1. AlAs (thickness 1.2 um, dopant conc. 2E+15 cm-3): DFT (PBEsol) energy of formation from the binary constituents 0.0 meV per atom
2. Ba center in 20-nm-thick Ga23In13N36: HSE06 multiphonon and radiative capture in SRH statistics log10(τ_SRH) -8.53 s
3. YAuSn (10-13) surface (space group P63mc): r²SCAN+rVV10 γ_surf 1.38 J m⁻²
4. germanium in copper at +1.5 GPa and 495 °C: DFT (PBEsol) (remark: positive pressure is hydrostatic tension) E_bind(sol–vac) 0.227 eV, activation barrier for impurity exchange with a neighbouring vacancy 0.524 eV